Computed values

gas-phase dissociative ionization e⁻ + GeCl2(OiPr) → GeCl(OiPr) + Cl⁺ + 2 e⁻ by r2SCAN-D4//ωB97X-D3(BJ) (remark: not checked against measurements) => thermochemical threshold at 0 K 15.10 eV